Calculated properties

Sc5Ni2Au (I4/mcm) / r2SCAN meta-GGA / saturation magnetization 0.063 T / spin polarisation at the Fermi level 13 %
PtInTe (Pca21) / r2SCAN meta-GGA / volume-normalised absorption cross-section of a small spherical particle in water over 400–700 nm 12 μm²/μm³ / volume-normalised absorption cross-section of a small spherical particle in water over 700–1350 nm 7.1 μm²/μm³
triclinic C₉H₁₅N₃O (#2) / r²SCAN+rVV10 / average C Bader charge 0.47 e / average H Bader charge 0.07 e / average O Bader charge -1.26 e / average N Bader charge -1.33 e
monoclinic C₁₆H₁₂N₆O₆ (#14) / r²SCAN+rVV10 / conduction-band density-of-states effective mass 7.0 m₀ / NC (300 K) 4.6e+20 cm^-3 / energy separation between the two lowest conduction bands 0.00 eV / effective mass (holes) 3.3 m₀ / hole DOS mass mdh 5.6 m₀ / 300 K effective density of valence-band states NV 3.3e+20 cm^-3
tetragonal InIr₄Sb₃Sr₂ (#115) / r2SCAN meta-GGA / modulus of rigidity 41.1 GPa / modulus of elasticity 111 GPa / Poisson ratio 0.35 / density ρ 10.8 g/cm³ / bulk modulus 120 GPa / A^U 0.10
tetragonal Fe₄MgRh₅ (#123) / r2SCAN meta-GGA / density of states at the Fermi level 0.44 per eV per atom
orthorhombic Bi₃Ca₂ (#71) / r²SCAN+rVV10 / Re εr at 633 nm wavelength 2.1 / ε″(633 nm) 18
orthorhombic BeCrCsSe₃ (#63) / r²SCAN+rVV10 shifted to the HSE06 gap / calculated absorption edge offset above Eg 0.09 eV / photon energy hν at the 10 per micron onset of direct absorption 1.96 eV / direct optical absorption coefficient α at λ = 589 nm 12 per μm / ideal solar cell efficiency for a 0.5 μm thick absorber with direct absorption only 25.9 %
CaCu5-type Fe₅Y (#191) / r2SCAN meta-GGA / modulus of rigidity 60.2 GPa / modulus of elasticity 155 GPa / Poisson ratio 0.28 / density ρ 6.82 g/cm³ / bulk modulus 118 GPa / A^U 0.15
monoclinic Al₂PaRe (#11) / r2SCAN meta-GGA / unscreened Drude ħω_p 2.36 eV / lowest unscreened intraband plasma energy over electric-field directions 1.97 eV / first (lowest) plasmon energy 18.18 eV / solar absorptance at zero transmittance 44 % / visible transmittance T_vis at a film thickness of 10 nm 16 % / spectral width of the hyperbolic regime 0.00 eV
Sr2VF7 (P21/c) / r²SCAN+U / opposite-spin valence band edge below the VBM 2.80 eV / absolute difference between majority- and minority-spin CBM energies 1.20 eV
colquiriite LiCAF / r2SCAN meta-GGA / compression modulus 75 GPa